DFT (PBEsol) gives BaB2HfO6 in R-3 a formation energy of -3.07 eV/atom. DFT (PBEsol) gives Sc4NiPt2Au in #166 a formation energy of -0.94 eV/atom. hybrid DFT (HSE06) gives EuMgSb in I4/mmm (remark: doubtful: it includes the strain energy of another functional's geometry) a formation energy of -0.86 eV/atom. hybrid DFT (HSE06) gives Ba2CaB2Se6 in C2/m a formation energy of -1.30 eV/atom. DFT (r2SCAN) predicts that BaYCu2Sn2 in P-3m1 has a formation energy of -0.60 eV/atom. DFT (r2SCAN) gives Tl3TeO3F3 in R3 a formation energy of -1.53 eV/atom. MS0 gives CrIr4 in #87 (remark: doubtful: it includes the strain energy of another functional's geometry) a formation energy of -0.06 eV/atom. DFT (r2SCAN) predicts that In2GeTe4 in #119 has a formation energy of -0.17 eV/atom. r2SCAN+rVV10 gives TaMo2S3Se3 in #8 a formation energy of -0.87 eV/atom. hybrid DFT (HSE06) predicts that Y6MoO12 in R-3 has a formation energy of -3.46 eV/atom. DFT (PBEsol) gives Ta4Ti3W in P4/mmm a formation energy of 0.06 eV/atom. MACE-MPA-0 (machine-learned potential) predicts that NiAu2 in #63 has a formation energy of 0.10 eV/atom. r2SCAN+D3(BJ) gives Na2PdBr6 in #148 a formation energy of -1.17 eV/atom. hybrid DFT (HSE06) predicts that CdBi2S4 in #12 has a formation energy of -0.47 eV/atom. DFT (PBEsol) predicts that Nb2FeIr3 in #65 has a formation energy of -0.49 eV/atom. DFT (PBEsol) gives Sr2PI in R-3m a formation energy of -1.53 eV/atom. DFT (LDA) predicts that NiCoPd3Al in #187 (remark: doubtful: it includes the strain energy of another functional's geometry) has a formation energy of -0.21 eV/atom. RPA@r2SCAN gives Co3Zn2Si in P-3m1 a formation energy of -0.16 eV/atom. r2SCAN+SOC gives BaLa5S8 in I-4 a formation energy of -2.50 eV/atom. RPA@r2SCAN predicts that CdHf2Mo in P4/mmm has a formation energy of -0.09 eV/atom. DFT (r2SCAN) gives L12 ScPd3 in #221 a formation energy of -0.88 eV/atom. DFT (r2SCAN) gives NbW2Te6 in #8 (remark: doubtful: it includes the strain energy of another functional's geometry) a formation energy of -0.22 eV/atom. DFT (r2SCAN) gives NaBeP in #194 a formation energy of -0.59 eV/atom. PET-MAD-S 1.6 (machine-learned potential) gives TaHfW4 in C2/m a formation energy of -0.05 eV/atom.